Computed values

Within ωB97X-D3(BJ), the gas-phase protolysis Ir(CH3O)F5 + CH3OH → Ir(CH3O)2F4 + HF is found to have an Ir–F interatomic distance for the bond that reacts in the first reactant of 1.86 Å, a MBO(Ir–F) for the reacting bond in the first reactant of 0.87, an atomic charge of Ir in the first reactant from Hirshfeld population analysis of 0.81 e, a H–O interatomic distance for the bond undergoing reaction in the second reactant of 0.96 Å and a second-reactant Mayer bond order for the H–O bond that undergoes reaction of 0.98. the reactant-side complex (gas-phase protolysis, Ir(OH)₃F₃ + H₂O → Ir(OH)₄F₂ + HF) (total spin 3/2) was studied in ωB97X-D3(BJ), where its Ir–F distance (bond broken in the reaction) equals 1.91 Å, its Ir-F Mayer bond order (bond broken by the reaction) equals 0.70, its H–O distance (bond broken in the reaction) equals 0.97 Å, its H-O Mayer bond order (bond broken by the reaction) equals 0.97, its r(Ir–O) for the bond made in the reaction equals 3.66 Å and its Mayer bond order of the Ir–O bond formed in the reaction equals 0.03.